DFT results

## dissociative electron ionisation of an isolated ScO(OH) molecule into Sc(OH)⁺, atomic oxygen and 2 outgoing electrons
ωB97M-V//ωB97X-D3(BJ) results
remark: not checked against measurements; unsure, as CCSD(T) disagrees
thermochemical reaction threshold ΔE(0 K): 12.70 eV

## electron-attachment-induced cleavage of vapor-phase ScH<sub>3</sub> into neutral ScH<sub>2</sub> and the atomic hydrogen anion
ωB97M-V//ωB97X-D3(BJ) results
remark: not checked against measurements
thermochemical reaction threshold ΔE(0 K): 2.22 eV

## gas-phase HfCl<sub>3</sub>⁺ production via e⁻ + HfCl<sub>3</sub>(OH) → HfCl<sub>3</sub>⁺ + OH + 2e⁻
ωB97M-V//ωB97X-D3(BJ) results
remark: not checked against measurements
thermochemical reaction threshold ΔE(0 K): 13.56 eV

## gas-phase dissociative ionization e⁻ + BCl(OiPr) → BCl⁺ + OiPr + 2 e⁻
ωB97M-V//ωB97X-D3(BJ) results
remark: not checked against measurements
thermochemical reaction threshold ΔE(0 K): 14.04 eV

## gas-phase NH<sub>2</sub>⁺ formation via e⁻ + V(NH<sub>2</sub>)<sub>4</sub> → V(NH<sub>2</sub>)<sub>3</sub> + NH<sub>2</sub>⁺ + 2e⁻
ωB97M-V//ωB97X-D3(BJ) results
remark: not checked against measurements
thermochemical reaction threshold ΔE(0 K): 14.27 eV

## gas-phase dissociative ionization e⁻ + GaCl2(dmp) → GaCl2⁺ + dmp + 2 e⁻, dmp: 3-dimethylaminopropyl
PBE0-D3(BJ)//ωB97X-D3(BJ) results
remark: not checked against measurements
thermochemical reaction threshold ΔE(0 K): 12.20 eV

## RuO<sub>3</sub> + F⁺ + 2e⁻ channel in the electron ionization of gas-phase RuO<sub>3</sub>F
PBE0-D3(BJ)//ωB97X-D3(BJ) results
remark: not checked against measurements
thermochemical reaction threshold ΔE(0 K): 20.52 eV

## gas-phase dissociative ionization e⁻ + InMe2(iBu) → InMe(iBu) + CH3⁺ + 2 e⁻
ωB97M-V//ωB97X-D3(BJ) results
remark: not checked against measurements
thermochemical reaction threshold ΔE(0 K): 12.49 eV

## dissociative electron ionisation of an isolated SiHI molecule into SiH⁺, atomic iodine and 2 outgoing electrons
B2GP-PLYP-D3(BJ)//ωB97X-D3(BJ) results
remark: not checked against measurements
thermochemical reaction threshold ΔE(0 K): 10.85 eV

## gas-phase dissociative ionization e⁻ + Ru(allyl)Br(CO) → Ru(allyl)(CO) + Br⁺ + 2 e⁻
B2GP-PLYP-D3(BJ)//ωB97X-D3(BJ) results
remark: not checked against measurements
thermochemical reaction threshold ΔE(0 K): 15.32 eV

## polar dissociation of an isolated H<sub>2</sub>SO<sub>4</sub> molecule to SO<sub>2</sub>(OH)⁺ and OH⁻ by electron impact, parent molecule: sulfuric acid
r2SCAN-D4//ωB97X-D3(BJ) results
remark: not checked against measurements
thermochemical reaction threshold ΔE(0 K): 11.61 eV

## IrBr<sub>3</sub>⁻ formation by electron attachment to gas-phase IrBr<sub>4</sub> with loss of a neutral bromine atom
B2GP-PLYP-D3(BJ)//ωB97X-D3(BJ) results
remark: not checked against measurements; a ground state's spin is unsure
thermochemical reaction threshold ΔE(0 K): -1.27 eV

## gas-phase ion-pair formation e⁻ + SnH3(NEt2) → SnH3⁻ + NEt2⁺ (rearranged) + e⁻
r2SCAN-D4//ωB97X-D3(BJ) results
remark: not checked against measurements
thermochemical reaction threshold ΔE(0 K): 5.64 eV

## gas-phase C<sub>2</sub>H<sub>4</sub>⁺ formation via e⁻ + Rh(C<sub>2</sub>H<sub>4</sub>)(CO) → Rh(CO) + C<sub>2</sub>H<sub>4</sub>⁺ + 2e⁻
PBE0-D3(BJ)//ωB97X-D3(BJ) results
remark: not checked against measurements
thermochemical reaction threshold ΔE(0 K): 11.68 eV

## InBr<sub>2</sub>⁻ formation by electron attachment to gas-phase InClBr<sub>2</sub> with loss of a neutral chlorine atom
CCSD(T)//ωB97X-D3(BJ) results
remark: not checked against measurements
thermochemical reaction threshold ΔE(0 K): 0.28 eV

## gas-phase dissociative ionization e⁻ + FeCpH → FeH + Cp⁺ + 2 e⁻
B2GP-PLYP-D3(BJ)//ωB97X-D3(BJ) results
remark: not checked against measurements; spin-contaminated
thermochemical reaction threshold ΔE(0 K): 12.17 eV

## gas-phase dissociative electron attachment e⁻ + WO2(NMe2)2 → WO(NMe2)2 + O⁻
r2SCAN-D4//ωB97X-D3(BJ) results
remark: not checked against measurements
thermochemical reaction threshold ΔE(0 K): 5.95 eV

## fragmentation of a free PdBr molecule into Pd⁺ + Br⁻ by inelastic electron scattering
PBE0-D3(BJ)//ωB97X-D3(BJ) results
remark: not checked against measurements; includes a large, rough spin-orbit shift
thermochemical reaction threshold ΔE(0 K): 7.57 eV

## gas-phase dissociative electron attachment e⁻ + NEt3 → NEt2 + C2H5⁻, parent molecule: triethylamine
ωB97M-V//ωB97X-D3(BJ) results
remark: not checked against measurements
thermochemical reaction threshold ΔE(0 K): 3.37 eV

## gas-phase C<sub>2</sub>H<sub>4</sub>⁺ formation via e⁻ + Ru(C<sub>2</sub>H<sub>4</sub>)(CO)<sub>2</sub> → Ru(CO)<sub>2</sub> + C<sub>2</sub>H<sub>4</sub>⁺ + 2e⁻
ωB97M-V//ωB97X-D3(BJ) results
remark: not checked against measurements
thermochemical reaction threshold ΔE(0 K): 11.73 eV

## SeO<sub>2</sub> + O⁺ + 2e⁻ channel in the electron ionization of gas-phase SeO<sub>3</sub>
PBE0-D3(BJ)//ωB97X-D3(BJ) results
remark: not checked against measurements
thermochemical reaction threshold ΔE(0 K): 15.88 eV

## electron-attachment-induced cleavage of vapor-phase GeOBr into neutral GeO and the atomic bromine anion
ωB97M-V//ωB97X-D3(BJ) results
remark: not checked against measurements
thermochemical reaction threshold ΔE(0 K): -2.45 eV

## gas-phase ion-pair formation e⁻ + GeMe3 → GeMe2⁺ + CH3⁻ + e⁻
ωB97M-V//ωB97X-D3(BJ) results
remark: not checked against measurements
thermochemical reaction threshold ΔE(0 K): 9.79 eV

## gas-phase ion-pair formation e⁻ + Al(CH2tBu)Cl2 → AlCl2⁻ + CH2tBu⁺ (rearranged) + e⁻
r2SCAN-D4//ωB97X-D3(BJ) results
remark: not checked against measurements
thermochemical reaction threshold ΔE(0 K): 7.52 eV